{"formula": "Sb-substituted SiGe (F-43m, 3.7% Sb occupancy on the Ge site, 8.7×10²⁰ cm⁻³)", "case": "ordered alloy, periodic array of neutral dopants, at the undoped r2SCAN lattice, no spin-orbit coupling", "xc": "r2SCAN", "remark": "the same calculation in HSE06 missed its lab check", "computed change in the gap between the host-like VBM and CBM on doping [eV]": -0.015}
{"formula": "initially clean Ir(111) after adsorption of 3.9 F atoms per nm²", "case": "0.76 nm² cell", "xc": "r²SCAN+rVV10", "remark": "from a provisional projection", "ICOHP(F-Ir), mean for added F bonded to 1 Ir [eV]": -4.01, "mean F-Ir bond order (ICOBI) for added F bonded to 1 Ir": 0.46}
{"formula": "bilayer H-MoTe2 at 0° twist with one layer sliding from the AbA BcB to the AbA CaC configuration", "case": "under a vertical pressure of 0.5 GPa, sites lettered from the bottom, anions in capitals", "xc": "rev-vdW-DF2", "remark": "not checked against measurements; sensitive to the choice of valence shells", "energy barrier for interlayer sliding [meV per unit cell]": 27.48, "interlayer slip barrier per unit interface area [meV Å⁻²]": 2.557, "maximum shear stress along the interlayer sliding path [MPa]": 637}
{"formula": "adsorbate-free Ta(110)", "case": "C atom (in C2H5O; bonded to 2 H, O and C) of reacted EtOH (split into C2H5O (on Ta) and H (on Ta)), coverage 0.81 per nm²", "xc": "r²SCAN+rVV10", "remark": "other products may be lower", "internuclear distance of the carbon-hydrogen bond [Å]": 1.09, "internuclear distance of the carbon-oxygen bond [Å]": 1.47, "C–C bond length [Å]": 1.50, "perpendicular height above the outermost heavy atom of the adsorbate-free substrate [Å]": 2.8}
{"formula": "amorphous Ga-Zn mixed oxide with a molar Ga-to-Zn ratio of 5:1", "case": "O atom (neighbours Ga at 1.88 Å (which has 4 O), Ga at 1.89 Å (3 O), Ga at 1.95 Å (5 O); 3.02 Å from the defect) at an O vacancy (charge +1; the missing O was bonded to 2 Ga and 1 Zn; nearest metals Ga at 1.9 Å, Ga at 2.0 Å, Zn at 2.5 Å, Ga at 3.0 Å and Ga at 3.2 Å)", "xc": "LAK on r²SCAN geometries", "remark": "not checked against measurements; a learned potential made the glass; this form is never the stable one in HSE06", "¹⁷O isotropic hyperfine coupling constant [MHz]": -67.1, "¹⁷O hyperfine coupling Axx (smallest-magnitude principal value) [MHz]": -58.7, "principal value of A(¹⁷O) with the second-largest magnitude [MHz]": -59.1, "¹⁷O HFC tensor principal value of greatest magnitude [MHz]": -83.5}
{"formula": "amorphous In-Zn oxide (In:Zn = 1:1)", "case": "In atom (bonded to 4 O and 1 H; to 5 O without the defect; 2.16 Å from the defect) at an O vacancy holding two H (charge +2; as one H on metal and a hydroxyl; the missing O was bonded to 4 In; nearest metals In at 1.9 Å, In at 2.2 Å, In at 2.3 Å, In at 2.3 Å and Zn at 3.5 Å)", "xc": "LAK on r²SCAN geometries", "remark": "such values missed their lab check, which had only other elements; a learned potential made the glass", "¹¹⁵In nuclear quadrupole coupling constant (C_Q) [MHz]": -233}
{"formula": "wz-Al0.83Sc0.17N with a cation-site Y concentration of 4.17%", "case": "stress-free, one quasi-random Al38Sc8Y2N48 cell, uniform polarization reversal through the layered hexagonal structure", "xc": "r2SCAN", "remark": "the same calculation in r2SCAN+rVV10 missed its lab check; real films switch at far lower fields", "intrinsic coercive field from the maximum slope of the switching path, forward [MV/cm]": 22.6, "intrinsic coercive field from the maximum slope of the switching path, backward [MV/cm]": 22.5}
{"formula": "Si3Ge (P-4m2) with Te on 12.5% of the Ge sites (1.5×10²¹ cm⁻³)", "case": "ordered alloy, periodic array of neutral dopants, at the undoped r2SCAN lattice, no spin-orbit coupling", "xc": "r2SCAN", "remark": "not checked against measurements", "ratio of free-electron concentration to dopant concentration": 2}
{"formula": "hydrolysis of the Ga–As bond in the GaAs cluster model Ga(OH)2(H2O)-AsH2 by H2O in aqueous solution", "case": "no further explicit waters, etchant at 1 mol/L, hydrolysis", "xc": "LC-ωPBE-D3(BJ)/SMD//B3LYP-D4", "remark": "this method missed its lab check; includes the metal's uptake of water; the metal may hold too few waters", "ΔGRC relative to isolated reactants (T = 25 °C) [kJ mol⁻¹]": 9.0, "Gibbs energy of the first transition state relative to the separated reactants (2 H transfers, 25 °C) [kJ/mol]": 84.0, "free energy of the intermediate with respect to the isolated reactants at 25 °C (bond unbroken, no new group on the metal center except water) [kJ mol⁻¹]": 13.1, "relative free energy of the product complex (PC) at 25 °C, with the sum of the isolated reactants set to zero [kJ mol⁻¹]": 15.6}
{"formula": "O at an interstitial site in amorphous In-Ga oxide (In:Ga = 1:5 at. ratio)", "case": "charge -1, with O bonded to Ga at 1.87 Å, Ga at 1.94 Å, In at 2.07 Å", "xc": "r2SCAN", "remark": "a learned potential made the glass", "Bader charge on that O atom [e]": -1.11}
{"formula": "sublimation of ZnCl2", "case": "framework structure, space group P21/c, 12 formula units per primitive cell", "xc": "rev-vdW-DF2", "remark": "this method missed its lab check on differences between like compounds; this functional's sublimation energies depend on the pseudopotentials", "electronic sublimation energy (no vibrational corrections) [kJ mol⁻¹]": 130.3, "molar enthalpy of sublimation at T = 298 K [kJ mol⁻¹]": 126.9}
{"formula": "MgF2(110) facet", "case": "reaction Mg(HCOO)2* → Mg vacancy + Mg(HCOO)2(g) at a top Mg atom (originally bonded to 5 F), 1.58 nm² cell", "xc": "ωB97M-V//r²SCAN+rVV10", "remark": "not checked against measurements; a state may be metastable", "energy cost of releasing the etch product from the surface into the gas phase [eV]": 5.37}
{"formula": "wurtzite AlN", "sg": "P63mc", "case": "interstitial B, in the lowest form on its migration path", "xc": "r2SCAN", "remark": "not checked against measurements", "lowest principal value of the force dipole tensor at defect charge q = +3, Fermi level at the top of the valence band (positive when it dilates the crystal) [eV]": -0.4, "intermediate principal value of the elastic dipole tensor (positive = expansive) for charge state +3, Fermi level at the VBM [eV]": -0.4, "maximum eigenvalue of the elastic dipole tensor Pij for q = +3 and EF = E_VBM (positive = expansive) [eV]": 32.5}
{"formula": "loss of one Cl atom from adsorbed AlCl2F to the Al/Ni-terminated NiAl(110) surface, leaving AlClF* and Cl*", "xc": "harmonic transition-state theory on optB88-vdW//rev-vdW-DF2", "remark": "the same calculation in rev-vdW-DF2 missed its lab check on barriers", "base-10 logarithm of the forward reaction rate constant in s⁻¹ at 200 °C": 9.0, "base-10 logarithm of the forward reaction rate constant in s⁻¹ at 300 °C": 9.7, "base-10 logarithm of the forward reaction rate constant in s⁻¹ at 400 °C": 10.2, "lg(k_rev/s⁻¹) at 300 °C, site-normalised, unit coverages": 12.3, "log10 of the reactive uptake coefficient per gas-surface collision at T = 300 °C": 0.0}
{"formula": "a-SiO2 with an OH site density of 4.1 sites/nm²", "case": "reaction [C5H13O2Si]* + Ru(tmm)(CO)3 → [C5H13O2Si]Ru(tmm)(CO)2* + CO (Ru(tmm)(CO)3 = tricarbonyl(trimethylenemethane)ruthenium) at a full inhibitor layer of trimethoxy(propyl)silane (bound by Si(nPr)(OMe)3 + H* → SiC5H13O2* + CH4O; 2.8 per nm²), less one molecule per cell,, 1.45 nm² cell", "xc": "r²SCAN+rVV10", "remark": "an unconfirmed saddle; one patch of a glass that a learned potential made; the slab has a lower form", "dTS(Ru–O), reacting atoms [Å]": 2.74, "dTS(Ru–C), reacting atoms [Å]": 2.72}
{"formula": "Ti substituting for Si at the asymmetric 82° grain boundary (-1 3 -2)/(-1 0 1) in C54 TiSi2", "case": "lowest arrangement found, 9.93 antisite atoms per nm², with a the shortest axis and c the longest", "xc": "RPBE", "remark": "not checked against measurements; a lower structure may exist; may depend on the cell's size", "mean E_seg per antisite atom (vs. substitutional site in bulk TiSi2, negative = bound) [eV]": -1.22}